| formula | space group | system | theory | cell volume per atom [Å³ per atom] |
|---|---|---|---|---|
| Zr6GaP2 | P-62m | +3% biaxial strain in the (0001) plane | r2SCAN meta-GGA | 20.0 |
| BaSr2Cu4 | Immm | - | HSE06 hybrid DFT | 28.0 |